First-principles data

Compound & Symmetry & Case & Theory & Result \\
\hline
Ni₂PdCl₆ & C2/m, no. 12 & - & r2SCAN+U & theoretical density 3.68 g/cm3; ΔE vs. competing phases 29 meV atom⁻¹ \\
WBe₂₂ & Fd3̄m, no. 227 & - & r2SCAN & net spin moment 0.0 μB/atom \\
AgCoO2 & P63/mmc & - & r2SCAN+U & formation energy from the elements -0.9 eV/atom \\
TcOCl₂ & Immm, no. 71 & - & r2SCAN+rVV10 & theoretical bandgap 0.0 eV \\
La₆Co₁₃Pb & I4/mcm, no. 140 & - & r2SCAN & theoretical density 7.84 g/cm3; ΔE vs. competing phases 14 meV atom⁻¹; cohesion energy 4.51 eV/atom; total DOS at the Fermi energy 0.63 per eV per atom \\
VNiP & Pnma, no. 62 & - & r2SCAN & formation energy from the elements -0.8 eV/atom \\
LuPtIn₂ & Cmcm, no. 63 & - & r2SCAN & theoretical density 11.63 g/cm3; cohesion energy 4.51 eV/atom; total DOS at the Fermi energy 0.34 per eV per atom \\
La₆YPd₃ & P6₃mc, no. 186 & - & PBE & formation energy from the elements -0.5 eV/atom \\
RbScSe₂ & C2/c, no. 15 & - & HSE06 & theoretical Eg (direct) 3.21 eV \\
LiRhTiO₄ & Ima2, no. 46 & spin-unpolarized & r2SCAN & theoretical bandgap 1.7 eV \\
Mn₂Ni₂N & P4/mmm, no. 123 & - & r2SCAN & formation energy from the elements -0.2 eV/atom \\
Mn3V3O10 & P-1 & - & r2SCAN+U & formation energy from the elements -2.3 eV/atom \\